- amorphous HfO$_{2}$ film surface with an areal OH density of 6.7/nm², reaction HfCl4 → HfCl3* + Cl* at a full inhibitor layer of pinacolborane (bound by HBpin + H* → BC6H12O2* + H2; 3.3 per nm²), less one molecule per cell,, 1.19 nm² periodic slab, gas held at 10 Pa: transition-state theory on rev-vdW-DF2//r²SCAN+rVV10 (remark: not checked against measurements; from a constrained structure, not a true saddle; one patch of a glass that a learned potential made; the top may be a constrained point on the way into the layer; with estimated vibrations) log10[k(250 °C)/s⁻¹] for the adsorbed precursor state reacting 10.6
- α-cristobalite SiO$_{2}$(101) slab with 4.9 Si-H terminations per nm² of surface, reaction Si-H* + Hf(MeCp)2Me(OMe) → Si-Hf(MeCp)2(OMe)* + CH4 (Hf(MeCp)2Me(OMe) = methoxo(methyl)bis(methylcyclopentadienyl)hafnium), 1.63 nm² periodic slab, gas held at 10 Pa: transition-state theory on HSE06-D3(BJ)//r²SCAN+rVV10 (remark: r2SCAN+rVV10 missed its lab check on sticking probabilities; with estimated vibrations) log10[k(250 °C)/s⁻¹] for the adsorbed precursor state reacting -7.0
- pristine (100) surface of TiN, reaction MoO2Cl2 → MoO2Cl* + Cl* at a full inhibitor layer of 1,2-ethanedithiol (bound by ethanedithiol → C2H5S2* + ½ H2; 3.4 per nm²), 1.78 nm² periodic slab, gas held at 10 Pa: transition-state theory on rev-vdW-DF2//r²SCAN+rVV10 (remark: not checked against measurements; from a constrained structure, not a true saddle; the inhibitors move aside, over an unknown barrier; the reference layer relaxed to a lower form; with estimated vibrations) log10[k(400 °C)/s⁻¹] for the adsorbed precursor state reacting 6.3
- bare Cu(111), reaction Ru(EtCp)2 → Ru(EtCp)* + EtCp* (Ru(EtCp)2 = bis(ethylcyclopentadienyl)ruthenium) at a full inhibitor layer of butanoic acid (bound by nPrCOOH → C4H7O2* + ½ H2; 6.1 per nm²), less one molecule per cell,, 1.48 nm² cell, gas at 10 Pa: transition-state theory on optB88-vdW//r²SCAN+rVV10 (remark: not checked against measurements; a surface atom is drawn up, over an unknown barrier; from a constrained structure, not a true saddle; the inhibitors move aside, over an unknown barrier; with estimated vibrations) log10[k(250 °C)/s⁻¹] for the adsorbed precursor state reacting -25.9
- bare (110) face of molybdenum, reaction MoCl5 → MoCl4* + Cl* at a full inhibitor layer of CF3C2H4SH (bound by CF3C2H4SH → C3H4SF3* + ½ H2; 5.9 per nm²), 1.54 nm² periodic slab, gas held at 10 Pa: transition-state theory on optB88-vdW//r²SCAN+rVV10 (remark: not checked against measurements; from a constrained structure, not a true saddle; the top may be a constrained point on the way into the layer; with estimated vibrations) log10[k(400 °C)/s⁻¹] for the adsorbed precursor state reacting -31.1
- bare W(110), reaction [C2H3O2]* + WF6 → F* + [C2H3O2]WF5* at a full inhibitor layer of acetic acid (bound by AcOH → C2H3O2* + ½ H2; 7.4 per nm²), 1.48 nm² cell, gas at 10 Pa: transition-state theory on rev-vdW-DF2//r²SCAN+rVV10 (remark: not checked against measurements; a higher saddle may lie on the way; its electronic state is in doubt; the adsorbed precursor is ionized, so this holds only at about one per cell; with estimated vibrations) log10[k(400 °C)/s⁻¹] for the adsorbed precursor state reacting -14.9
- β-Si3N4(0001) with 6.0 OH and 6.0 NH per nm², carrying the product of O-H* + Mo(MeCp)(CO)2(NO) → O-Mo(CO)2(NO)* + MeCpH, reaction Mo(CO)2(NO)* + H2 → MoH(CO)2(NO)* + H* (with that H on an atom that held the fragment), 1.50 nm² periodic slab, gas held at 10 Pa: transition-state theory on rev-vdW-DF2//r²SCAN+rVV10 (remark: not checked against measurements; the precursor's own reaction is doubtful; the slab has a lower form; with estimated vibrations) log10[k(250 °C)/s⁻¹] for the adsorbed precursor state reacting 3.3
- bare (10$\bar{1}$0) face of ruthenium, reaction MoO2Cl2 → MoO2Cl* + Cl* at a full inhibitor layer of aniline (bound by aniline → C6H6N* + ½ H2; 3.3 per nm²), 0.92 nm² periodic slab, gas held at 10 Pa: transition-state theory on optB88-vdW//r²SCAN+rVV10 (remark: not checked against measurements; an unconfirmed saddle; its electronic state is in doubt; r2SCAN+rVV10's magnetism here may be an artefact; the inhibitors move aside, over an unknown barrier; with estimated vibrations) log10[k(400 °C)/s⁻¹] for the adsorbed precursor state reacting 4.7
- Ru(0001) surface covered by disordered RuO$_{2}$ with 3.8 OH/nm² (Ru native-oxide model), reaction [C6H5N]H* + Ru(EtCp)2 → [C6H5N]Ru(EtCp)* + EtCpH (Ru(EtCp)2 = bis(ethylcyclopentadienyl)ruthenium) at a full inhibitor layer of aniline (bound by aniline + OH* → C6H6N* + H2O; 3.8 per nm²), 1.57 nm² periodic slab, gas held at 10 Pa: transition-state theory on rev-vdW-DF2//r²SCAN+rVV10 (remark: not checked against measurements; a higher saddle may lie on the way; an unconfirmed saddle; its electronic state is in doubt; one patch of a glass that a learned potential made; with estimated vibrations) log10[k(250 °C)/s⁻¹] for the adsorbed precursor state reacting -8.7
- bare (0001) face of cobalt, reaction CoCp(CO)2 → Co(CO)2* + C5H5* (CoCp(CO)2 = dicarbonyl(cyclopentadienyl)cobalt), 0.84 nm² periodic slab, gas held at 10 Pa: transition-state theory on optB88-vdW//r²SCAN+rVV10 (remark: r2SCAN+rVV10 missed its lab check on sticking probabilities; a higher saddle may lie on the way; a lower path may exist; a structure isn't fully relaxed; an unconfirmed saddle; other bonds change too; with estimated vibrations) log10[k(250 °C)/s⁻¹] for the adsorbed precursor state reacting 9.8
- hydroxylated wurtzite ZnO(0001) (5.6 bridging OH/nm²), reaction MoO2Cl2 → MoO2Cl* + Cl* at a full inhibitor layer of aniline (bound by aniline + OH* → C6H6N* + H2O; 4.9 per nm²), less one molecule per cell,, 1.44 nm² periodic slab, gas held at 10 Pa: transition-state theory on HSE06-D3(BJ)//r²SCAN+rVV10 (remark: not checked against measurements; from a constrained structure, not a true saddle; the polar slab has an unscreened field; the top may be a constrained point on the way into the layer; the top of the way in, as none of the reaction's own was located; with estimated vibrations) log10[k(400 °C)/s⁻¹] for the adsorbed precursor state reacting 8.2
- (0001)-oriented hexagonal La$_{2}$O$_{3}$ with a hydroxyl-terminated surface carrying 10.0 OH sites per nm², reaction Ru(tmm)(CO)3 → Ru(tmm)(CO)2* + CO (Ru(tmm)(CO)3 = tricarbonyl(trimethylenemethane)ruthenium), 1.20 nm² periodic slab, gas held at 10 Pa: transition-state theory on HSE06-D3(BJ)//r²SCAN+rVV10 (remark: r2SCAN+rVV10 missed its lab check on sticking probabilities; a lower path may exist; includes a rearrangement of the surface; other bonds change too; the slab has a lower form; the surface has many forms, and lower ones may exist; with estimated vibrations) log10[k(250 °C)/s⁻¹] for the adsorbed precursor state reacting -3.1
- amorphous Si2N2O with 1.7 NH2, 3.4 OH and 3.4 NH per nm², reaction O-[C3H9Si]* + Hf(NMe2)4 → O-Hf(NMe2)3* + [C3H9Si]NMe2 (Hf(NMe2)4 = tetrakis(dimethylamido)hafnium) at a full inhibitor layer of (dimethylamino)trimethylsilane (bound by SiMe3(NMe2) + H* → SiC3H9* + C2H7N; 2.5 per nm²), 1.18 nm² cell, gas at 10 Pa: transition-state theory on rev-vdW-DF2//r²SCAN+rVV10 (remark: not checked against measurements; an unconfirmed saddle; its edge-sharing tetrahedra may be unusually reactive; one patch of a glass that a learned potential made; the slab has a lower form; with estimated vibrations) log10[k(250 °C)/s⁻¹] for the adsorbed precursor state reacting -20.2
- amorphous WO$_{3}$, OH coverage 4.1 nm⁻² (native WOx model), reaction MoCl5 → MoCl4* + Cl* at a full inhibitor layer of ethanol (bound by EtOH + OH* → C2H5O* + H2O; 3.4 per nm²), 1.46 nm² periodic slab, gas held at 10 Pa: transition-state theory on HSE06-D3(BJ)//r²SCAN+rVV10 (remark: not checked against measurements; one patch of a glass that a learned potential made; with estimated vibrations) log10[k(400 °C)/s⁻¹] for the adsorbed precursor state reacting 12.3
- hydroxylated monoclinic ZrO$_{2}$($\bar{1}$11) (4.5 bridging OH per nm²) bearing the product of O-H* + MoO$_{2}$Br$_{2}$ → O-MoO$_{2}$Br* + HBr, reaction MoO2Br* + H2 → MoHOBr(OH)*, 1.33 nm² periodic slab, gas held at 10 Pa: transition-state theory on optB88-vdW//r²SCAN+rVV10 (remark: not checked against measurements; with estimated vibrations) log10[k(250 °C)/s⁻¹] for the adsorbed precursor state reacting -5.6
- clean c-TaN(100), distorted, reaction Ru(acac)3 → C15H20O6Ru* + H* (by C-H scission, on the surface's metal atoms; Ru(acac)3 = tris(acetylacetonato)ruthenium), 1.54 nm² periodic slab, gas held at 10 Pa: transition-state theory on rev-vdW-DF2//r²SCAN+rVV10 (remark: this method missed its lab check on sticking probabilities; crowded by its periodic images; its electronic state is in doubt; the adsorbed molecule has a nearly broken bond; the ideal slab's distortion is peculiar to this cell; with estimated vibrations) log10[k(250 °C)/s⁻¹] for the adsorbed precursor state reacting 6.2
- amorphous Al2O3 with 7.2 OH per nm², reaction O-H* + MoO2Cl2 → O-MoO2Cl* + HCl at a full inhibitor layer of octylphosphonic acid (bound by OctPO3H2 → OctPO3H2*; 4.5 per nm²), less one molecule per cell,, 1.11 nm² cell, gas at 10 Pa: transition-state theory on ωB97M-V//r²SCAN+rVV10 (remark: not checked against measurements; from a constrained structure, not a true saddle; one patch of a glass that a learned potential made; the reference layer relaxed to a lower form; the slab has a lower form; the top may be a constrained point on the way into the layer; with estimated vibrations) log10[k(400 °C)/s⁻¹] for the adsorbed precursor state reacting 4.1
- wz-CoO(0001) with 5.7 bridging OH nm⁻², as a model of the native oxide on cobalt, reaction Ru(cymene)(chd) → Ru(cymene)* + chd (Ru(cymene)(chd) = (1,3-cyclohexadiene)(p-cymene)ruthenium), 1.40 nm² periodic slab, gas held at 10 Pa: transition-state theory on rev-vdW-DF2//r²SCAN+rVV10 (remark: this method missed its lab check on sticking probabilities; a higher saddle may lie on the way; a lower path may exist; the saddle covers only part of the step; this method nearly closes the oxide's gap; with estimated vibrations) log10[k(250 °C)/s⁻¹] for the adsorbed precursor state reacting -3.3